phonons alone in PBEsol, at 300 K, with spin-orbit coupling gives ScMgAu2 intermetallic (Fm-3m, #225) a phonon contribution to the electrical resistivity at 300 K, including spin-orbit effects of 18.23 μΩ-cm and an electron λ_mfp (300 K, with SOC) of 5.8 nm.
phonons alone in PBEsol, at 300 K, with spin-orbit coupling predicts that Sc2HfTaOs4 intermetallic (P4/mmm, #123) has a phonon contribution to the electrical resistivity at 300 K, including spin-orbit effects of 5.03 μΩ-cm and an electron λ_mfp (300 K, with SOC) of 35.6 nm.
phonons alone in PBEsol, at 300 K, with spin-orbit coupling gives Li5Pd4Pt intermetallic (P-6m2, #187) a phonon contribution to the electrical resistivity at 300 K, including spin-orbit effects of 4.05 μΩ-cm and an electron λ_mfp (300 K, with SOC) of 29.0 nm.
phonons alone in PBEsol, at 300 K, with spin-orbit coupling gives ReO2 (Pbcn) a phonon contribution to the electrical resistivity at 300 K, including spin-orbit effects of 24.15 μΩ-cm and an electron λ_mfp (300 K, with SOC) of 9.6 nm.